Calculated properties

Formula  Space group  Case  Method  Remark  Result
ordered Hf₀.₅Zr₀.₅O₂  Pc  Ta on the Hf site, polar orthorhombic phase, Hf and Zr in alternate (001) planes, charge 0, spin 1/2, about C1 symmetry, nucleus: Zr with 7 O at 2.04 to 2.26 Å, 3.92 Å from the atom with the most spin  r²SCAN on HSE06 geometries  hardly checked against measurements for such a metal; the isotropic part is numerically unsure by about 3 MHz; the isotropic part lacks core polarization; in a test radical the isotropic part was over 25% off the all-electron value  isotropic component of the ⁹¹Zr hyperfine tensor -3.38 MHz
near-interface regular Si–O bond, a-Al₂O₃ on a-SiO₂  -  0.4 Å into the amorphous Al2O3 from interface 1, total charge 0, reaction: Si-O + H2 → Si-H + H-O  RPBE  one path at one site in one model; more than one step, with one saddle converged; not checked against measurements  ΔE‡ (forward) 2.71 eV; Ea,rev 2.09 eV
amorphous indium gallium oxide with an atomic In:Ga ratio of 1:5  -  Ga atom (neighbours O at 1.84, 1.85, 1.87 and 1.87 Å; nearest metal Ga at 3.04 Å; 4.63 Å from the defect) at an O vacancy (charge +1; the missing O was bonded to 1 In and 2 Ga; nearest metals In at 2.1 Å, Ga at 2.2 Å, Ga at 2.4 Å, Ga at 2.8 Å and Ga at 2.8 Å)  r²SCAN  a learned potential made the glass; this form is never the stable one in HSE06  spin-up minus spin-down s-electron count in the atomic PAW sphere 0.005 electrons; spin-up minus spin-down p occupancy of the atom's PAW sphere 0.004 electrons; atomic d spin population ρd within the PAW radius 0.001 electrons
reaction MoH2Cp2* → MoHCp2* + H* on Mo(110)  -  -  r²SCAN+rVV10//rev-vdW-DF2  this method puts whole depositions too far uphill; an adsorbate's ring lies on the surface, and has nearly left its metal  reaction energy with each species adsorbed separately -0.22 eV
alpha-quartz GeO2  P3121  Hf on Ge's site next to N on O's site, in its lowest form at each charge  DD-r²SCAN  not checked against measurements  defect relaxation volume in charge state +1 at EF = E_VBM 12.6 Å3; ΔV_rel (q = +1, EF = EC) 20.2 Å3
zinc-blende SiGe  F-43m  Sn on Ge's site next to interstitial H, an ordered alloy, charge 0, spin 1/2, about C3v symmetry, nucleus: Si with 3 Ge at 2.39 to 2.40 Å and 1 Sn at 2.55 Å, 2.55 Å from the atom with the most spin, mean of 3 alike  r²SCAN on HSE06 geometries  this charge is never the stable one; sensitive to the k-mesh; rough, as it's sensitive to the k-mesh; the isotropic part lacks core polarization  ²⁹Si a_iso -6.22 MHz; anisotropic ²⁹Si hyperfine constant b (A∥ = a + 2b) -3.11 MHz
Sr-doped, O-deficient tetragonal Hf₀.₅Zr₀.₅O₂ (P42/nmc) with Sr on 6.25% of cation sites and compensating vacancies on 3.12% of O sites  -  clamped to the polar phase's (111) plane at +2% biaxial strain, in its own lowest orientation, one quasi-random Hf15Zr15Sr2O62 cell  LDA  the same calculation in r2SCAN+rVV10 missed its lab check; the tetragonal cell is distorted, and is tetragonal only on average  energy difference from the polar Pca2_1 film, E − E_film(Pca2_1) -31.7 meV per formula unit
gaseous MoCl(NMe2)  -  name: chloro(dimethylamido)molybdenum  G0W0@ωB97X-D3(BJ)//ωB97X-D3(BJ)  not checked against measurements  vertical ionization energy from occupied level 13 (counted from the HOMO, degenerate levels as one) 12.5 eV; vertical ionization energy from occupied level 14 (counted from the HOMO, degenerate levels as one) 12.9 eV; vertical ionization energy from occupied level 15 (counted from the HOMO, degenerate levels as one) 13.6 eV; vertical ionization energy from occupied level 16 (counted from the HOMO, degenerate levels as one) 14.4 eV; vertical ionization energy from occupied level 17 (counted from the HOMO, degenerate levels as one) 15.6 eV; vertical ionization energy from occupied level 18 (counted from the HOMO, degenerate levels as one) 16.0 eV
RuAl(110)/Pca2_1-Hf₀.₅Zr₀.₅O₂(001)/RuAl(110) heterostructure under short-circuit boundary conditions  -  8 cation planes thick, ordered alloy, CsCl-type RuAl strained to fit the film, abrupt single-domain model, polarization counted from cubic fluorite, with 1/2 O added for each outermost cation at its top interface, polarized toward the top interface  PBEsol with a finer k-mesh on r²SCAN+rVV10 geometries  not checked against measurements; includes any change in the interface's reconstruction  relative formation energy ΔEf (stoichiometric interface as zero, O₂ reservoir at 0 K, uncorrected) -3.71 eV per O added
amorphous In₂O₃  -  O atom (bonded to 4 In; 3.76 Å from the defect) at interstitial H (charge +1; as a hydroxyl; nearest metals In at 2.4 Å, In at 2.7 Å, In at 2.7 Å, In at 2.8 Å and In at 2.8 Å)  r²SCAN  not checked against measurements; a learned potential made the glass; without the cell's charged background, about 0.2 eV higher per unit of positive charge; with the core hole its sign may differ  ΔEB(O 1s, initial state) with respect to the pristine-film O average 0.07 eV; initial-state contribution to the O 1s binding energy shift, referenced to the same atom with no defect present 0.13 eV
non-crystalline In–Ga–Zn oxide with [In]:[Ga]:[Zn] = 1:4:1  -  In atom (with a share of the trapped electrons; neighbours O at 2.10, 2.14, 2.21 and 2.57 Å; nearest metal Ga at 2.67 Å; 1.56 Å from the defect) at an O vacancy with one H 2.0 Å away (charge -1; as H on metal; the missing O was bonded to 1 In and 2 Ga; the metals nearest to the vacant site are Ga at 1.5 Å, In at 1.6 Å, Ga at 2.3 Å, Ga at 3.3 Å and Zn at 3.6 Å)  HSE06 ΔSCF on r²SCAN geometries  not checked against measurements; a learned potential made the glass; metals trap two of the electrons, and in HSE06 such forms are almost never as stable as charge +1; without the cell's charged background, about 0.2 eV higher per unit of positive charge  XPS chemical shift ΔEb of the In 3d level relative to its mean in the defect-free film -0.40 eV
interstitial H in a non-crystalline In-Ga-Sn mixed oxide (In:Ga:Sn = 4:1:1 by moles of metal)  -  mean over samples  HISS  a learned potential made the glass; the activation energy is too high, to judge by measurements on In-Ga-Zn oxides  percolation barrier for migration, referenced to the deepest site, charge +1 1.52 eV
a regular Si-O bond near the interface of HfO2/nitrided SiO2 on Si(001)  -  1.4 Å into the amorphous SiO2 from interface 2, the first interface of SiO2 with HfO2, total charge 0, reaction: among the atoms of Si-O + a free H atom, a step that breaks Hf-O and Hf-O and forms Hf-O, Hf-O, Hf-O and O-H  r²SCAN  one path at one site in one model; a more direct path may be much lower; the path may cross electronic states; may include a change elsewhere in the stack; not checked against measurements  transition-state energy with respect to the separated neutral site and free H atom 0.94 eV
non-crystalline In–Ga–Zn oxide with [In]:[Ga]:[Zn] = 2:3:1  -  O atom (bonded to 2 In and 1 Ga; 2.68 Å from the defect) at interstitial H (charge +1; as a hydroxyl; nearest metals Ga at 2.4 Å, Ga at 2.7 Å, Ga at 2.7 Å, Ga at 3.4 Å and In at 3.5 Å)  LAK on r²SCAN geometries  such values missed their lab check; a learned potential made the glass  oxygen-17 quadrupolar coupling C_Q 3.96 MHz
RuSi  Pm3̄m  Pt diffusing by the vacancy mechanism, on Si's site, paired with a vacancy of Si  r²SCAN  not checked against measurements  vacancy–solute binding energy, positive for attraction -0.05 eV
α-cristobalite SiO₂(101) at a single-silanol coverage of 4.9 groups/nm²  -  etch step (*NH)2(*O)SiF + HF(g) + NH3(g) → (*NH)2SiF2 + *OH + NH3(g) (HF breaking the Si-O back bond, with NH3 as the proton's relay; NH in place of two of the site's O neighbours), 1.63 nm² cell  HSE06-D3(BJ)//r²SCAN+rVV10 with a CCSD(T) cluster correction  not checked against measurements; a proton is already shared or passed in the adsorbed state  coadsorption energy E_coads of both reactant molecules (negative = bound) -1.56 eV
bare Pt(111)  -  surface Pt atom (bonded to H and 9 Pt; level with the adsorbate-free surface's top heavy atom; one of 3 alike) beside adsorbed atomic H, coverage 0.94 per nm²  PBEsol ΔSCF on r²SCAN+rVV10 geometries  -  Pt 4f7/2 BE (vs. EF, one-point calibration to experiment) 70.82 eV; Pt 4f7/2 BE shift from the substrate signal -0.24 eV
O vacancy near the (11̄00)-oriented 4H-SiC/SiO₂ interface  -  1.3 Å into the amorphous SiO2 from interface 1, at a site bonded to 2 Si  r²SCAN  one site in one model; one charge is only metastable; its rebonding leaves an atom further out short of a bond; not converged with the cell's size; the same calculation in HSE06 missed its lab check  defect level (+2/0) above EV of 4H-SiC -0.61 eV
clean Al(111)  -  C atom (bonded to 3 H and C; one of 2 alike) of intact adsorbed iPrOH, coverage 0.91 per nm²  r²SCAN on r²SCAN+rVV10 geometries  -  ground-state QTAIM charge of C -0.03 e
β-Si3N4(0001) with 6.0 NH2 and 6.0 NH per nm²  -  reaction N-SiH2Cl* + H → N-SiH2* + HCl (ligand's removal by a hydrogen atom; following N-H* + SiH2Cl2 → N-SiH2Cl* + HCl; the grafted Si is bonded to one NH of the surface), 1.50 nm² cell  r²SCAN+rVV10  not checked against measurements; a lower path may exist  activation energy from the adsorbed state 0.72 eV; ΔE‡ measured from the infinitely separated reactants 0.53 eV; Ea,rev (from adsorbed products) 0.30 eV; maximum uphill energy along the full pathway through desorption, from any state to any later one 0.72 eV
clean Ti(0001)  -  adsorbed product of the step H2O → OH* + H* (H2O dissociates at a bond to H), coverage 0.84 per nm²  r²SCAN on r²SCAN+rVV10 geometries  the product may have lower forms  work function (WF) of the surface with the adsorbed species 4.17 eV
zircon-type HfSiO₄  -  Si-on-Hf antisite complexed with Y on the Hf site, charge -2, C1 symmetry, atom: the defect's Si, with 3 O as neighbours  HSE06 at r²SCAN's lattice  -  Einstein frequency along the stiffest axis (all other atoms fixed) 499 cm^-1
non-crystalline In–Ga–Zn oxide with [In]:[Ga]:[Zn] = 2:1:3  -  O atom (neighbours Ga at 1.82 Å (which has 5 O), In at 2.09 Å (5 O), In at 2.17 Å (5 O)), defect-free, quenched sample 2, 1 eV broadening, energy scale calibrated to ZnO's measured peak  LAK with a full core hole on r²SCAN geometries  not checked against measurements; a learned potential made the glass  X-ray absorption cross-section σ at O K-edge peak 1 of 5 0.84 Mb; oxygen K-edge photoabsorption cross section at peak 2 of 5 0.77 Mb; σ_peak (O K-edge XAS, peak 3 of 5) 0.79 Mb; O K-edge NEXAFS peak height (absolute cross section, 4th of 5 peaks) 0.54 Mb; O K-edge NEXAFS peak height (absolute cross section, 5th of 5 peaks) 0.47 Mb
NH2 adsorbed on Ru(0001) precovered with 1.3 cod per nm²  -  1.59 nm² cell, cod: 1,5-cyclooctadiene  r²SCAN+rVV10//rev-vdW-DF2  the same calculation in rev-vdW-DF2 missed its lab check on clean surfaces; the clean surface's cell may differ in width  ΔE_ads relative to the clean surface (positive = weaker adsorption) 0.16 eV
ZrN  Fm3̄m  Ir diffusing by the vacancy mechanism, on Zr's site, paired with a vacancy of Zr  RPBE on r²SCAN geometries  not checked against measurements  vacancy–solute binding energy, positive for attraction 0.11 eV
amorphous indium zinc oxide with an atomic In:Zn ratio of 1:3  -  O atom (neighbours Zn at 1.88 Å (which has 4 O), Zn at 1.94 Å (4 O), Zn at 1.97 Å (4 O), Zn at 1.99 Å (4 O)), defect-free, quenched sample 6, 1 eV broadening, energy scale calibrated to ZnO's measured peak  r²SCAN with half a core hole  such values missed their lab check; a learned potential made the glass  E_onset (O K-edge, σ = 0.25 Mb) 532.27 eV; O K-edge XAS centroid (528–548 eV) 538.91 eV; O K-edge absorption peak energy (single peak) 537.9 eV
Pd segregant at the O-terminated Rh(111)/SiO₂(0001) coincidence interface (SiO₂ as α-quartz)  -  one solute atom per 0.81 nm², matched at 13:4 surface cells, rotated by 13.9°, SiO2 strained by -1.5% and -1.5%  RPBE  not checked against measurements; an idealized interface, with no sites tried inside the SiO2  segregation energy at the most stable site, relative to a substitutional site in bulk Rh (negative = favorable segregation) -0.54 eV
atomistic model 2 of the all-amorphous SiO₂-on-InGaZnO₄ stack  -  O vacancy with added H (charge +1; 5.7 Å into the amorphous SiO2 from the interface; nearest its centre are H at 0.1 Å, Si at 1.6 Å and Si at 1.6 Å) in a stack  PBEsol on HSE06 geometries  atoms' shifts narrowly missed their lab check; one small model of the interface  defect-induced initial-state O 1s core-level shift for one atom 3.8 Å from the defect center 0.80 eV; defect-induced initial-state Si 2p core-level shift for one atom 3.8 Å from the defect center 0.86 eV; defect-induced initial-state O 1s core-level shift for one atom 3.9 Å from the defect center 0.68 eV; defect-induced initial-state Si 2p core-level shift for one atom 3.9 Å from the defect center 0.62 eV
Si(100)-(2×1) passivated with one Br per dimer atom (two per dimer)  -  etch step (*Si)2(*SiBr)SiBr + H(g) → (*Si)(*SiBr)SiHBr + *Si• (H• breaking the Si-Si back bond), 1.18 nm² cell  HSE06-D3(BJ)//r²SCAN+rVV10 with a ωB97M-V cluster correction  r2SCAN+rVV10 missed its lab check on barriers; semilocal DFT tends to lower or remove radicals' barriers; the saddle may be that of another motion  activation energy from the adsorbed state 0.08 eV; relative energy of the transition state, with the separated reactants as zero 0.08 eV; reverse reaction barrier 0.86 eV; highest overall barrier between any state and a later state on the energy profile 0.08 eV
WC  P-6m2  Fe on W's site  r²SCAN  -  net Bader charge of iron 0.75 e; Fe magnetic moment 1.75 μB; relaxation volume ΔV_rel -3.3 Å3; minimum Fe-C distance 2.20 angstrom; minimum Fe-W distance 2.80 angstrom
Mg- and Ta-codoped o-ZrO₂ (Pca2₁), Mg at 3.12% and Ta at 6.25% of the cation sublattice  -  stress-free, one quasi-random Zr29Ta2MgO64 cell, uniform polarization reversal through the tetragonal structure  GGA-PBEsol  the same calculation in r2SCAN+rVV10 missed its lab check; real films switch at far lower fields  intrinsic Ec from the steepest slope of the path (forward) 9.8 MV/cm; intrinsic coercive field from the maximum slope of the switching path, backward 10.9 MV/cm
Re  P6₃/mmc  freestanding 2.23 nm thick membrane with (0001) surface orientation, made, 10 atomic layers  PBEsol on rescaled r²SCAN geometries  not checked against measurements  formation energy per atom relative to the parent bulk crystal at 0 K 0.243 eV per atom; excess energy per unit nominal surface area at 0 K 2.97 J/m2